compound & space group & case & method & remark & formation energy [eV] \\
\hline
trigonal Mo$_{4}$SSe$_{3}$Te$_{4}$ & P3m1, #156 & neutral Te antisite on the Se site (Te$_{Se}$) (site 2 of 3), 48 atoms per supercell, pure elements as reference & PBEsol & doubtful: it includes the strain energy of another functional's geometry & 0.50 \\
zinc-blende AlAs & - & neutral Al vacancy (V$_{Al}$), 32-atom host supercell, Al-rich regime & PBEsol & - & 4.16 \\
Pb2SeTe & P4mm & neutral Pb vacancy (next to 2 Se and 4 Te), 32-atom cell, from the pure elements & LDA & - & 1.95 \\
WMoS2Te2 & P3m1 & neutral Mo vacancy (next to 6 S), 36-atom cell, from the pure elements & MACE-MPA-0+D3(BJ) (machine-learned potential) & - & 4.57 \\
tetragonal CuBiOTe & P4/nmm, #129 & neutral Bi antisite on the Te site (Bi$_{Te}$), 32 atoms per supercell, pure elements as reference & MACE-MPA-0 (machine-learned potential) & - & 1.22 \\
trigonal TiVI$_{6}$ & P$\bar{3}$1m, #162 & neutral C interstitial (C$_{i}$), 24 atoms per supercell, pure elements as reference & MACE-MPA-0 (machine-learned potential) & doubtful: it includes the strain energy of another functional's geometry & 3.06 \\
monoclinic GaAl$_{2}$N$_{3}$ & Cm, #8 & neutral Ga vacancy (V$_{Ga}$) (site 2 of 2), 24 atoms per supercell, pure elements as reference & r2SCAN+D3(BJ) & doubtful: it includes the strain energy of another functional's geometry & 7.53 \\
rhombohedral RuCo$_{3}$Si$_{4}$ & R3, #146 & neutral Co antisite on the Ru site (Co$_{Ru}$), 32 atoms per supercell, pure elements as reference & PBEsol & - & -0.21 \\